Computed values

Formula & Symmetry & System & Functional & Remark & Result \\
\hline
2H-tungsten(IV) selenide & - & interstitial H atom ($\mathrm{H_{i}}$), 2H polytype, at the measured lattice, charge +1, D3h symmetry, local vibrational mode: the 2nd highest of 2 & RPBE & - & harmonic vibrational frequency 723 cm⁻¹ \\
the gas-phase dissociative ionization e⁻ + ZrCl(NMe2)2 → Zr(NMe2)2 + Cl⁺ + 2 e⁻ & - & - & r2SCAN-D4//ωB97X-D3(BJ) & not checked against measurements; a ground state's spin is unsure & minimum energy thermochemically required for the reaction at 0 K 18.52 eV \\
COH(a) → CO(a) + H(a) on the W(110) facet & - & - & r2SCAN+rVV10//rev-vdW-DF2 & the same calculation in rev-vdW-DF2 missed its lab check & barrier height from the adsorbed reactant to the transition state 1.03 eV \\
Y$_2$O$_3$ on SiO$_2$ (both amorphous) & - & mean line of the regular O atoms inside the amorphous SiO2 in a stack & r2SCAN ΔSCF on HSE06 geometries & one small model of the interface; includes this model's interface dipole & XPS binding energy of O 1s from the valence-band edge of amorphous Y$_2$O$_3$, with single-line calibration to experiment 531.04 eV \\
SiO$_2$/Si(110) stack & - & Si atom (bonded to 4 O at 1.59 to 1.62 Å; 3.4 Å from the defect's centre; 2.4 Å into the amorphous SiO2 from the interface) at interstitial H (charge -1; 0.1 Å into the Si from the interface) in a stack & PBEsol ΔSCF on HSE06 geometries & atoms' shifts narrowly missed their lab check; one small model of the interface; the frozen core made Si's shifts 12% too large in test molecules; includes this model's interface dipole & Si 2p XPS chemical shift from the mean binding energy inside the defect-free silicon 2.53 eV; initial-state component of the Si 2p binding-energy shift, referenced to the average peak position inside the pristine silicon 0.58 eV; ΔBE(Si 2p), final-state term, w.r.t. mean line inside defect-free Si 1.95 eV \\
InGaZnO$_4$ (R3m) containing 3.1×10²¹ cm⁻³ of H_O defects (6.25% of O sites) & - & crystal with Ga and Zn in separate layers, periodic array of neutral dopants, site beside 1 Ga and 3 Zn, at the undoped r2SCAN lattice, no spin-orbit coupling & DFT (r2SCAN) & not checked against measurements & E$_F$ relative to the CB edge (undoped host, equal number of excess electrons, jellium countercharge) 1.997 eV \\
gaseous SiHEt3 & - & name: triethylsilane & ωB97M-V without VV10//ωB97X-D3(BJ) & not checked against measurements & rotationally averaged electronic polarisability in the static limit 15.2 Å³ \\
intermediate in the gas-phase formation of TaCl$_4$I and AlClI$_2$ from TaCl$_5$ and AlI$_3$ via ligand exchange & - & 2S+1 = 1, both reactant-side and product-side bonds present & PBE0-D3(BJ)//ωB97X-D3(BJ) & not checked against measurements & relative enthalpy at 298 K (vs. separated reactants) -88.5 kJ mol⁻¹ \\
H on O's site in a stack of amorphous SiO2 between Mo(110) electrodes with 1.8 more O per nm² & - & 1.1 Å from the electrode's outer plane at interface 1, at a site bonded to 2 Mo + 1 Si, 8.9×10¹³ per cm² & hybrid DFT (HSE06) & one site in one model; the defect moves or rebonds away from this site & number of electrons the electrode gains from the defect, from Bader analysis -0.02; Bader effective charge of the H atom (negative = electrons gained) -0.46 e \\
a single Cu adatom on Pd(100) & - & - & DFT (PBEsol) & - & nearest-neighbor Pd distance at the saddle point of the minimum-barrier hop 2.38 Å; Δz from the clean surface's topmost atom, at the saddle point of the hop with the lowest activation energy 1.85 Å; QTAIM (Bader) charge at the saddle point of the lowest-barrier hop 0.21 e; magnitude of the adatom's Hirshfeld magnetic moment (spin only) at the easiest hop's transition state 0.00 μB \\
tetragonal tungsten silicide & I4/mmm & freestanding (110) thin film (t = 1.82 nm), 8-atomic-layer-thick film & RPBE on rescaled r2SCAN geometries & not checked against measurements & formation energy per atom relative to the parent bulk crystal at 0 K 0.201 eV per atom; excess energy per unit nominal surface area at 0 K 2.14 J/m2 \\
surface reaction Al(C$_2$H$_5$)I_ads → AlI_ads + C$_2$H$_5$_ads at the Al/Sc-terminated (111) surface of Al$_3$Sc & - & - & rev-vdW-DF2 & this method puts whole depositions too far uphill & ΔE$_{rxn}$ (species adsorbed separately) 0.34 eV \\